Simulation summary

| Formula | Symmetry | Case | Functional | Remark | Result | observed |
|---|---|---|---|---|---|---|
| B3 MgO | - | - | HSE06 hybrid DFT | - | formation energy -2.67 eV/atom | MgO (NaCl type, Fm-3m): formation enthalpy -601.7 kJ/mol (298 K) |
| Cr2C | Pnnm | - | r2SCAN meta-GGA | - | formation energy 0.01 eV/atom | - |
| Ga10CoLa3 | Immm | - | DFT (PBEsol) | - | formation energy -0.58 eV/atom | - |
| Cd5Te4S | R3m | - | r2SCAN meta-GGA | - | ρ 5.54 g cm⁻³; energy relative to competing phases 32 meV atom⁻¹; cohesive energy 2.32 eV/atom | - |
| ZnCd2Te2Se | Cmc21 | - | r2SCAN+rVV10 | - | bulk modulus B 49 GPa | - |
| Sm6OsO12 | R-3 | - | r2SCAN with the gap of HSE06, with independent particles | - | film k at 193 nm 0.18; real part of the film's complex refractive index at 193 nm 2.33 | - |
| CrSiS3 | R-3 | temperature: 300, mass of: Si, mass: 72.6 | Boltzmann equation in r2SCAN+rVV10, with Si's mass set to 72.6 | without scattering by spins | κ_l,avg (300 K, BTE, r2SCAN, mass of one element modified) 25.14 W/m·K; phonon thermal conductivity κ_ph in the highest-κ direction at room temperature, from the Boltzmann equation with r2SCAN and a modified mass for one element 36.33 W/m·K; lattice thermal conductivity along the least conductive direction at room temperature (BTE, r2SCAN, one element's atomic mass modified) 2.78 W/m·K; r2SCAN-BTE phonon thermal conductivity anisotropy factor (highest/lowest direction) at room temperature after changing the atomic mass of one element 13.08; isotopically pure average lattice thermal conductivity at room temperature (r2SCAN, BTE, one element's mass changed) 25.66 W/m·K; a-axis lattice thermal conductivity κ_lat at room temperature with mass substitution on one element (r2SCAN, phonon BTE) 36.33 W/m·K | - |
| MoSn2O6 | P21/c | temperature: 300 | r2SCAN meta-GGA | without scattering by spins | lattice contribution to the thermal conductivity at room temperature, maximized over direction (Boltzmann equation, r2SCAN functional) 25.16 W/m·K; isotope-pure κ_ph at room temperature, averaged over directions (BTE, r2SCAN) 23.04 W/m·K; κ_lat along the a axis at room temperature from the phonon Boltzmann equation in r2SCAN 21.49 W/m·K; lattice thermal conductivity along the b axis at room temperature (BTE, r2SCAN) 20.29 W/m·K; c-axis phonon thermal conductivity κ_ph at room temperature (Boltzmann transport equation, r²SCAN meta-GGA) 25.15 W/m·K | - |
| MnCd4Te5 | I-4 | temperature: 300, grain: 50, mass of: Mn, mass: 112.4 | Boltzmann equation in r2SCAN, with Mn's mass set to 112.4 | - | mean relative phonon linewidth at room temperature (BTE, r2SCAN, one element's mass changed) 2.33 %; relative coherence contribution to the lattice thermal conductivity at room temperature (BTE, r2SCAN, one element's mass changed) 2.62 %; r2SCAN BTE 4ph share of heat-carrying phonon scattering at room temperature with mass substitution on one element 27.5 %; κ-weighted median phonon MFP at room temperature with mass substitution on one element (Boltzmann transport, r2SCAN meta-GGA) 206.0 nm | - |
| chalcopyrite SnCdP2 | - | - | HSE06 hybrid DFT | - | κ_ph(300 K) along a from HSE06 Boltzmann transport calculations 19.39 W/m·K; lattice thermal conductivity along the b axis at room temperature from the Boltzmann transport equation with HSE06 19.39 W/m·K; HSE06 lattice thermal conductivity κ_lat in the c direction at room temperature from the phonon Boltzmann equation 20.40 W/m·K; MFP below which phonons contribute 50% of κ_lat at room temperature (HSE06, BTE) 394.3 nm; mean lattice contribution to the thermal conductivity at room temperature with all elements monoisotopic (Boltzmann equation, HSE06) 20.64 W/m·K; proportion of heat-carrying phonon scattering due to 4-phonon interactions at room temperature (Peierls-Boltzmann equation, HSE06 hybrid functional) 14.2 % | thermal conductivity 14 W/(m K) (chalcopyrite, 300 K) |
| CuGeAsTe | Pmn21 | - | r2SCAN meta-GGA | - | mean atomic volume 24.4 Å³ per atom | - |
| Rh3Mg2Pa | Cmmm | - | r2SCAN meta-GGA | - | ρ 9.62 g cm⁻³; energy relative to competing phases -47 meV atom⁻¹; cohesive energy 5.11 eV/atom; DOS(E_F) 0.24 per eV per atom | - |
| wolframite-type TaScO4 | - | carriers: electrons | HSE06 with spin-orbit coupling where it matters, at 300 K | - | conduction-band DOS effective mass from HSE06 5.23 m₀ | - |
| 6H-perovskite Ir2MgBa3O9(10-10) slab | - | - | r2SCAN meta-GGA | - | surface energy σ 1.02 J/m2 | - |
| ZnCdHg2S4 | I-42m | - | r2SCAN's bands fitted to HSE06's (with spin-orbit coupling) | - | HSE06+SOC band gap of the bands used 1.42 eV | - |
| ZrSe2S | P21/m | - | r2SCAN+rVV10 | - | calculated bandgap 0.79 eV | - |
| Co3Na5F12 | P-62m | - | r2SCAN+U | the magnetic order is undecided | total magnetic moment per atom 0.50 μB/atom | - |
| Mg4Te3S | P-4m2 | - | r2SCAN+rVV10 | - | lattice contribution to the thermal conductivity at room temperature, maximized over direction (Boltzmann equation, r2SCAN functional) 8.76 W/m·K | - |
| Ca2FeTaO6 | P21/m | - | r2SCAN meta-GGA | - | mean atomic volume 11.7 Å³ per atom | - |
| Cd3Se2S | Cc | - | vdW-DF-cx | - | total magnetic moment per atom 0.00 μB/atom | - |
| rock-salt HoS | - | - | linear response in PBEsol | - | electron-phonon coupling parameter λ_el-ph 0.61 | - |
| Rb2W2O7 | P21/c | - | strained cells' levels (r2SCAN, without spin-orbit coupling) | - | electron deformation potential 2.6 eV | - |
| Sr3Ga2O6 | R-3 | - | HSEsol | - | total magnetic moment per atom 0.00 μB/atom | - |
| Ir2La3O | C2/c | - | r2SCAN meta-GGA | - | ratio of the second-largest to the largest principal plasma energy 0.91; solar-weighted absorptance of a planar surface 53 %; daylight transmittance at a film thickness of 200 nm 0.00 %; plasmonic FOM (−Re ε/Im ε) at 555 nm 0.00; power reflection coefficient at 555 nm 41 %; ΔR between polarizations at 555 nm 4 points | - |
| Cs2I4O11 | P63 | - | HSE06 hybrid DFT | - | calculated lowest direct bandgap 4.35 eV; ρ 4.86 g cm⁻³; energy relative to competing phases 10 meV atom⁻¹ | - |
| Be2ZnSe3 | Cc | - | an independent-particle absorption spectrum (r2SCAN+rVV10, shifted to G0W0's gap) | - | Abbe coefficient 25.7; independent-particle birefringence Δn in the long-wavelength limit 0.016; variation of the optical absorption onset with polarisation 0.05 eV; index of refraction n(λ → ∞) at the independent-particle level 2.33; ion-clamped dielectric constant within the independent-particle approximation (IPA) 5.42; calculated offset of the absorption edge above E_g 0.62 eV | - |
| Ta5TiC5 | C2/m | - | r2SCAN meta-GGA | - | formation energy -0.76 eV/atom | - |
| Ta3TiC4 | Pm-3m | - | r2SCAN meta-GGA | - | modulus of elasticity in shear 235 GPa; Young's modulus 568 GPa | - |
| RhSc4Te | Pnma | - | r2SCAN+rVV10 | - | calculated bandgap 0.00 eV | - |
| Mg23Ba6 | Fm-3m | - | r2SCAN meta-GGA | - | formation energy -0.08 eV/atom | - |
| LaNa3O3 | R-3 | - | HSE06 hybrid DFT | - | calculated bandgap 4.26 eV | - |
| GaS | R-3m | - | HSE06 hybrid DFT | - | hole Fermi surface complexity factor (HSE06) 3.0; m_h* in the lightest direction (HSE06) 0.21 m₀; HSE06 hole effective mass along the heaviest direction 2.36 m₀; HSE06 minimum direct VB1–VB2 splitting near the VBM 1.57 eV; assured N_v*K* for holes (HSE06) 3.0; assured hole density-of-states effective mass (HSE06) 1.09 m₀ | - |